Simulation summary

| Crystal | Space group | Method | Remark | Result |
|---|---|---|---|---|
| VWC₂ | R3̄m | r²SCAN | - | density 11.09 g/cm³; energy above competing phases 236 meV/atom; cohesive energy 7.12 eV/atom; states at Fermi level 0.51 per eV per atom |
| Li₂SiP₂ | I4̄2d | r²SCAN | - | shear modulus 26.2 GPa; Young's modulus 66 GPa |
| CaMoF₆ | R3̄ | r2SCAN+U | the magnetic order is undecided | largest atomic moment 1.13 μB; magnetisation 0.18 T; lead of parallel spins over the best other order 0.0 meV per magnetic atom |
| RbVF6 | Fm-3m | r²SCAN | - | volume 24.3 Å³/atom |
| KNaMnO₂ | Cccm | r²SCAN | - | volume 15.2 Å³/atom |
| KBSe₃ | Cc | r2SCAN+rVV10 | - | shear modulus 11 GPa; Young's modulus 28 GPa |
| CsAs2F7 | C2/m | r²SCAN | - | density 3.65 g/cm³; cohesive energy 3.66 eV/atom |
| Ti4CBi2 | Pmma | HSE06 | - | calculated band gap 0.00 eV |